First-principles data

Crystal & Space group & Functional & Remark & Result \\
\hline
CoNiNa$_2$F$_6$ & #14 & r2SCAN+U & - & effective valence band density of states (300 K) 7.5e+20 cm^-3; spacing between the uppermost valence band and the next one of like spin 0.00 eV; separation of the valence-band edges of the two spin channels 0.81 eV \\
NpPdCdO$_6$ & #163 & DFT (r2SCAN) & - & electron DOS mass m$_{de}$ 11 m0; effective density of states in the conduction band at 300 K 8.7e+20 cm^-3; spacing of the two lowest conduction bands in the spin channel of the CBM 0.00 eV; m$_h$ 38 m0; hole density-of-states effective mass 27 m0; effective valence band density of states (300 K) 3.6e+21 cm^-3 \\
Cr$_2$CaO$_4$ & #63 & r2SCAN+U & - & net magnetic moment μ 0.00 μ_B/atom \\
C$_6$H$_{10}$S$_2$ & #14 & hybrid DFT (HSE06) & - & calculated smallest direct gap 4.52 eV; calculated E$_g$ (with SOC) 4.52 eV \\
Cu$_2$MnSrBaAs$_2$O$_2$ & #107 & DFT (r2SCAN) & - & abs(C$_Q$) for O 4.37 MHz; highest NQR transition frequency for O 1.25 MHz \\
ScAgKBr$_6$ & #5 & r2SCAN+rVV10 & - & shortest Sc–Br distance 2.56 Å; shortest Ag–Br distance 2.61 Å; shortest K–Br distance 3.22 Å \\
Fe$_2$Ni$_2$Li$_3$O$_8$ & #2 & r2SCAN+U & - & electron DOS mass m$_{de}$ 0.48 m0; effective density of states in the conduction band at 300 K 8.4e+18 cm^-3; spacing of the two lowest conduction bands in the spin channel of the CBM 1.33 eV; energy of the opposite-spin conduction band minimum above the CBM 0.21 eV; m$_h$ 1.5 m0; hole density-of-states effective mass 1.3 m0 \\
Ba2RhSn6 & P-3m1 & DFT (r2SCAN) & - & spectral reflectance R(λ) at 450 nm 53 %; spectral reflectance R(λ) at 550 nm 58 %; spectral reflectance R(λ) at 633 nm 57 %; spectral reflectance R(λ) at 650 nm 57 % \\
SnLa$_6$As$_2$Se$_3$ & #12 & r2SCAN+rVV10 & - & La 5d electron count per atom (filled states) 2.0; La 4f electron count per atom (filled states) 0.2; centroid of the occupied La 4f PDOS (E$_F$ = 0) -2.13 eV; Sn 5s electron count per atom (filled states) 1.3; centroid of the occupied Sn 5s PDOS (E$_F$ = 0) -6.83 eV; Sn 5p electron count per atom (filled states) 2.9 \\
Pt$_6$PdCr & #123 & DFT (r2SCAN) & - & electronic DOS at the Fermi energy 1.25 per eV per atom \\
Al$_3$Rh$_4$Sc & #123 & DFT (r2SCAN) & metallic, and in good metals electrons carry most of the heat & B/G 2.01; P-wave velocity V$_P$ 6.39 km s⁻¹; S-wave velocity V$_S$ 3.49 km s⁻¹; v$_m$ 3.90 km s⁻¹; Debye temp. 481 K; lower limit of lattice thermal conductivity 1.3 W/mK \\
Pd$_2$Rh$_4$Zr$_2$B & #139 & DFT (r2SCAN) & - & ħω_p (intraband, unscreened) 3.26 eV; lowest bare plasma energy over all polarisations 2.96 eV; lowest-energy plasmon 21.18 eV; total solar absorptance of an opaque surface 45 %; luminous transmittance T$_{lum}$ for a 10 nm thin film 15 %; width of the hyperbolic region 0.00 eV \\